Calculated properties

Mg₅Cd₃Se₈ [#16] by WC => formation enthalpy -0.98 eV atom⁻¹